Relaxed structures from a DFT study of In on Cd's site next to a vacancy of Te in CdTe (F-43m)

They can include metastable forms, forms that only their symmetry keeps from distorting, and reference structures, such as a clean host or a free molecule. Many lattices were held, and may come from another functional. Learned potentials proposed many of the starting structures, and made any amorphous part.

A supercell with the defect (107 Cd, 1 In and 107 Te atoms, charge -1), relaxed in r2SCAN:
215
Lattice="0 0 19.6721 0 19.6724 0 -19.6724 0 0" pbc="T T T"
Cd -16.376 3.285 0.022
Cd -9.854 3.3 -0.001
Cd -6.553 6.564 0
Cd -0.008 6.558 0.008
Cd -9.82 9.842 0.007
Cd -16.423 9.862 0.003
Cd -3.264 9.867 0.029
Cd -13.104 13.107 0.001
Cd -6.519 13.154 0.033
Cd -0.023 13.229 0.002
Cd -9.81 16.405 0.019
Cd -13.102 19.67 0.003
Cd -3.336 3.286 0.053
Cd -16.364 16.311 0.08
Cd -3.275 17.064 0.624
Te -11.467 1.638 1.644
Te -4.93 1.614 1.648
Te -8.195 4.921 1.635
Te -1.636 4.906 1.644
Te -18.042 8.2 1.644
Te -11.465 8.193 1.639
Te -4.912 8.2 1.641
Te -14.734 11.454 1.638
Te -8.184 11.484 1.641
Te -1.636 11.519 1.647
Te -11.466 14.748 1.639
Te -4.885 14.803 1.638
Te -14.728 18.026 1.647
Te -8.16 18.032 1.64
Te -17.99 1.638 1.713
Te -14.746 4.927 1.652
Te -18.02 14.746 1.711
Cd -3.283 19.03 2.591
In -0.292 16.922 2.746
Cd -0.116 3.192 3.34
Cd -13.1 3.276 3.285
Cd -6.55 3.264 3.264
Cd -16.433 6.536 3.287
Cd -9.821 6.56 3.282
Cd -3.281 6.551 3.279
Cd -13.121 9.807 3.287
Cd -6.541 9.852 3.284
Cd -0.015 9.863 3.269
Cd -16.372 13.092 3.284
Cd -9.847 13.094 3.287
Cd -3.26 13.194 3.311
Cd -13.101 16.377 3.295
Cd -6.547 16.351 3.322
Cd -9.81 19.652 3.267
Cd -16.365 19.593 3.361
Te -1.776 1.345 4.657
Te -1.54 14.871 4.802
Te -14.741 1.647 4.929
Te -8.191 1.631 4.919
Te -18.077 4.868 4.899
Te -11.465 4.922 4.924
Te -4.894 4.882 4.913
Te -14.778 8.176 4.923
Te -8.171 8.19 4.923
Te -1.637 8.197 4.913
Te -11.48 11.447 4.93
Te -18.035 11.473 4.926
Te -4.899 11.495 4.914
Te -14.736 14.738 4.935
Te -8.228 14.732 4.941
Te -18.023 17.961 4.924
Te -11.466 18.033 4.924
Te -4.885 18.034 4.868
Cd -0.025 0 6.441
Cd -3.216 3.095 6.389
Cd -6.522 6.536 6.549
Cd -3.268 9.851 6.55
Cd -0.027 13.185 6.487
Cd -3.261 16.362 6.479
Cd -6.519 19.64 6.518
Cd -13.105 -0.001 6.565
Cd -16.419 3.264 6.559
Cd -9.824 3.269 6.554
Cd -13.123 6.55 6.56
Cd -0.02 6.528 6.551
Cd -16.417 9.826 6.565
Cd -9.82 9.821 6.564
Cd -13.109 13.099 6.573
Cd -6.551 13.111 6.561
Cd -16.375 16.389 6.578
Cd -9.846 16.385 6.578
Te -1.678 4.836 8.116
Te -18.075 1.615 8.161
Te -11.469 1.643 8.206
Te -4.897 1.621 8.168
Te -14.771 4.91 8.194
Te -8.184 4.916 8.193
Te -18.058 8.177 8.198
Te -11.478 8.189 8.2
Te -4.9 8.195 8.191
Te -14.768 11.463 8.209
Te -8.187 11.465 8.208
Te -1.623 11.504 8.168
Te -18.035 14.747 8.199
Te -11.48 14.742 8.225
Te -4.9 14.758 8.178
Te -14.735 18.034 8.217
Te -8.184 18.031 8.189
Te -1.636 18.025 8.152
Cd -13.127 3.276 9.835
Cd -6.527 3.268 9.808
Cd -0.018 3.271 9.804
Cd -3.254 6.523 9.793
Cd -16.409 6.55 9.838
Cd -9.827 6.551 9.833
Cd -13.119 9.831 9.841
Cd -6.535 9.831 9.842
Cd -0.017 9.85 9.823
Cd -16.417 13.108 9.846
Cd -3.268 13.123 9.821
Cd -6.541 16.388 9.821
Cd -0.016 16.404 9.809
Cd -3.263 19.644 9.804
Cd -16.423 19.669 9.809
Cd -9.82 19.666 9.83
Cd -9.82 13.109 9.851
Cd -13.122 16.386 9.864
Te -14.782 1.638 11.464
Te -8.183 1.647 11.463
Te -1.641 1.627 11.466
Te -18.058 4.907 11.468
Te -11.482 4.919 11.472
Te -4.906 4.918 11.462
Te -14.769 8.193 11.479
Te -8.192 8.198 11.475
Te -1.659 8.206 11.467
Te -18.059 11.475 11.495
Te -11.478 11.472 11.483
Te -4.9 11.482 11.478
Te -14.778 14.75 11.496
Te -8.171 14.75 11.483
Te -1.637 14.76 11.476
Te -18.042 18.028 11.472
Te -11.466 18.034 11.479
Te -4.912 18.033 11.472
Cd -13.127 0.005 13.093
Cd -6.553 0.001 13.108
Cd -16.416 3.274 13.115
Cd -9.83 3.281 13.103
Cd -3.275 3.27 13.101
Cd -13.122 6.558 13.115
Cd -6.538 6.566 13.107
Cd -0.01 6.573 13.1
Cd -16.41 9.835 13.122
Cd -9.828 9.84 13.121
Cd -3.254 9.879 13.15
Cd -13.124 13.113 13.123
Cd -6.522 13.123 13.137
Cd -0.021 13.122 13.144
Cd -16.433 16.386 13.136
Cd -9.821 16.391 13.112
Cd -3.281 16.394 13.121
Cd -0.007 19.665 13.114
Te -11.492 1.648 14.736
Te -8.196 4.932 14.74
Te -1.647 4.927 14.746
Te -11.465 14.748 14.75
Te -14.746 18.02 14.745
Te -18.041 1.627 14.772
Te -4.919 1.649 14.751
Te -14.775 4.921 14.751
Te -18.058 8.205 14.765
Te -11.482 8.201 14.753
Te -4.906 8.21 14.755
Te -14.771 11.479 14.762
Te -8.184 11.48 14.757
Te -1.678 11.557 14.837
Te -18.077 14.774 14.805
Te -4.894 14.76 14.79
Te -8.195 18.038 14.75
Te -1.636 18.029 14.766
Cd -9.854 0.001 16.372
Cd -13.126 3.285 16.387
Cd -6.569 3.285 16.387
Cd -0.023 3.287 16.385
Cd -16.416 6.558 16.398
Cd -9.83 6.57 16.392
Cd -3.276 6.571 16.403
Cd -13.127 9.838 16.397
Cd -6.527 9.865 16.405
Cd -0.019 9.868 16.401
Cd -16.419 13.114 16.409
Cd -9.823 13.119 16.403
Cd -13.1 16.387 16.395
Cd -6.551 16.409 16.408
Cd -3.335 19.621 16.387
Cd -16.376 19.651 16.387
Cd -0.115 16.336 16.48
Cd -3.218 13.283 16.576
Te -14.756 1.635 18.037
Te -1.693 1.644 18.029
Te -8.242 1.667 18.005
Te -18.041 4.901 18.045
Te -11.492 4.936 18.024
Te -4.919 4.921 18.024
Te -14.781 8.208 18.034
Te -8.183 8.209 18.026
Te -1.641 8.207 18.045
Te -11.468 11.466 18.029
Te -14.74 14.743 18.026
Te -8.19 14.754 18.041
Te -17.989 17.959 18.036
Te -11.467 18.029 18.034
Te -18.075 11.511 18.057
Te -4.897 11.505 18.051
Te -4.931 18.026 18.057
Te -1.773 15.014 18.326
Cd -19.348 0.293 19.379
Cd -6.568 0.049 19.624
Cd -13.127 6.579 19.668
